Calculated properties

At the r²SCAN on r²SCAN+rVV10 geometries level, a surface N atom (bonded to 2 Si, and to C of the adsorbate; 0.2 Å below the adsorbate-free surface's top heavy atom; one of 3 alike) beside intact adsorbed W(CO)6 on bare β-Si3N4(0001) (coverage 0.67 per nm²) (remark: the surface is metastable, as it has a lower form) shows a Bader charge of N (ground state) of -1.92 e and a Bader charge of N (with the core hole, counting its charge) of -1.55 e.